Task: estimate the r2SCAN meta-GGA result for the (100) surface of Ti3Se in I-4 (10.1 Å film).
Answer: surface energy per unit area 1.84 J m⁻²

Task: estimate the DFT-LDA result for the (112̄0) face of Sc₂InSe in R3̄m, #166 (slab thickness = 3.6 Å) (remark: doubtful: it includes the strain energy of another functional's geometry).
Answer: surface energy per unit area 1.23 J m⁻²

Task: estimate the DFT (PBEsol) result for MnIr₂Al₃ in P4/mmm, #123.
Answer: c13 144.7 GPa, c33 273.0 GPa, c44 142.9 GPa, maximum site-projected spin moment 1.623 μB, polycrystalline Poisson's ratio ν (Hill average) 0.264 and isotropic aggregate V_P 5.690 km s⁻¹

Q: What does r2SCAN+D3(BJ) give for a sheet of PbZnSeTe in P3m1 (1 layer)?
A: The directionally averaged hole effective mass (harmonic mean) is 0.195 mₑ.

Task: estimate the r2SCAN meta-GGA result for the (100) face of Ca₂CrN₃ in P1̄, #2 (slab thickness = 4.7 Å).
Answer: VBM depth below vacuum 2.72 eV

Task: estimate the PET-OMAD-S (machine-learned potential) result for the V(Al)⁰ defect in Pt₂CuAl in Pmmm, #47 (32-atom host supercell, chemical potentials taken from the elemental phases).
Answer: E_form 3.12 eV

Task: estimate the BEEF-vdW result for the (100) face of ScRu₄Sn₆ in I4̄2m, #121 (slab thickness = 10.2 Å) (remark: doubtful: it includes the strain energy of another functional's geometry).
Answer: surface energy per unit area 1.43 J m⁻²

Task: estimate the r2SCAN meta-GGA result for V3B2 in Cmcm.
Answer: density of states within about 0.4 eV of the Fermi energy 0.566 states/eV per atom

Q: What does PBEsol0 give for BeHgZnS₃ in Imm2, #44?
A: The calculated largest gap near E_F is 3.031 eV and the calculated electronic gap between occupied and empty levels is 3.031 eV.

Q: What does r2SCAN+D3(BJ) give for the Zn(Mg)⁰ defect (site 4 of 4) in Mg₄CdZn₃O₈ in P3m1, #156 (48-atom host supercell, chemical potentials taken from the elemental phases)?
A: The E_form is 2.49 eV.

Q: What does MEAM (force field) give for FeCo3 in Pm-3m (remark: doubtful: the cell and its end members may not have kept one structure)?
A: The mixing enthalpy (reference states: Fe and Co, both in space group Fm3̄m) is -53.17 meV atom⁻¹.

Task: estimate the HSEsol result for a (100) thin film of Rb₂NbO₃F (roughly 10 Å in thickness, outermost Rb sites occupied by Cs).
Answer: VBM depth below vacuum 4.55 eV

Task: estimate the PET-OMAD-S (machine-learned potential) result for Cd₃Hg₉S₁₀Se₂ in Pm, #6.
Answer: formation enthalpy -0.29 eV/atom

Q: What does AM05 give for Cl substituting for Se in chalcopyrite CuInSe2 in I-42d (1 in 16)?
A: The calculated electronic gap between occupied and empty levels is 0.000 eV.

Task: estimate the WC result for a neutral Fe vacancy (next to 4 B, 10 Fe and 1 Mn) in MnFe6CoB4 in Cmm2 (36-atom cell, from the pure elements) (remark: doubtful: it includes the strain energy of another functional's geometry).
Answer: E_form 2.48 eV

Task: estimate the MACE-MPA-0 (machine-learned potential) result for Hf8Ni3Ge in P422.
Answer: bulk modulus B 132 GPa

Task: estimate the DFT (PBEsol) result for Pb₄SnSe₂Te₃ in Imm2, #44.
Answer: V/N 31.0 Å³ per atom

Q: What does r2SCAN-L give for the (111) face of ceria (CeO₂) in Fm3̄m, #225 (slab thickness = 9.3 Å) (remark: doubtful: it includes the strain energy of another functional's geometry)?
A: The surface energy per unit area is 0.78 J m⁻².
In the lab, CeO2 (Fm-3m) shows a mean surface energy of 1.16 J/m² (surface enthalpy, anhydrous surface, averaged over facets, calorimetry on nanoparticles).

Q: What does r2SCAN meta-GGA give for PdNb₂Te₆ in C2/m, #12?
A: The density of states within about 0.4 eV of the Fermi energy is 0.310 states/eV per atom.

Q: What does EAM (force field) give for MoCo₅ in P6̄2m, #189?
A: The G_Hill is 34.86 GPa, the polycrystalline Young's modulus (Hill) is 97.89 GPa, the c11 is 211.2 GPa, the c12 is 182.3 GPa, the c13 is 108.9 GPa and the c33 is 311.7 GPa.

Q: What does SOGGA11 give for the V(Hf)⁰ defect in BaPbHf₂O₆ in Amm2, #38 (calculated in a cell of 40 atoms)?
A: The calculated largest gap near E_F is 2.594 eV and the calculated electronic gap between occupied and empty levels is 0.769 eV.

Q: What does r2SCAN+rVV10 give for ScInSnF₆ in P3, #143 (remark: doubtful)?
A: The bulk modulus B is 22 GPa.

Q: What does DFT (PBEsol) give for Y₂Ir₃Ga in P6₃/mmc, #194?
A: The lowest Γ-point phonon frequency excluding acoustic modes (imaginary reported as negative) is 62.38 cm⁻¹.

Task: estimate the r2SCAN meta-GGA result for MnFe₂Co₉ in P4/mmm, #123.
Answer: density of states within about 0.4 eV of the Fermi energy 0.712 states/eV per atom, spin polarisation near the Fermi level -62.72 % and maximum site-projected spin moment 3.627 μB

Task: estimate the r2SCAN meta-GGA result for the (112̄0) face of BiInO₃ in R3c, #161 (slab thickness = 11.7 Å).
Answer: surface energy per unit area 1.08 J m⁻²

Q: What does r2SCAN meta-GGA give for the (100) face of Pd₅Zn₂Al in I4/mmm, #139 (slab thickness = 6.0 Å)?
A: The work function φ is 4.63 eV.

Task: estimate the DFT (PBEsol) result for the (11-20) surface of CsAcS2 in R3m (6.6 Å film).
Answer: electron affinity (EA) 1.80 eV

Task: estimate the DFT (PBEsol) result for Ni₂Ge₃O₈ in C2/m, #12 (remark: without LO-TO splitting).
Answer: highest optical phonon frequency at Γ 717 cm⁻¹

Task: estimate the WC result for the N(O) defect (next to 2 Cd, 1 Mg and 1 Zn) in MgCdZn₂O₄ in Pm, #6 (with 6.25% nitrogen).
Answer: total spin magnetic moment of the cell 1 μB and maximum site-projected spin moment 0.574 μB

Q: What does HSE12 give for a two-dimensional crystal of Ti₂Pt₃Se₁₀ in C2/m, #12 (1-layer)?
A: The electron affinity (EA) is 4.61 eV.

Task: estimate the HSE12s result for the Ir(Ga)⁰ defect in Sc₃Ir₂Ga₃ in P31m, #157 (calculated in a cell of 24 atoms).
Answer: density of states within about 0.4 eV of the Fermi energy 0.485 states/eV per atom

Task: estimate the SOGGA result for the Cr(Ag) defect in delafossite AgInO₂ in R3̄m, #166 (with 14.3% chromium) (remark: doubtful: the moment doesn't fit the electron count, so bands are partly filled on this k-mesh).
Answer: calculated electronic gap between occupied and empty levels 0.000 eV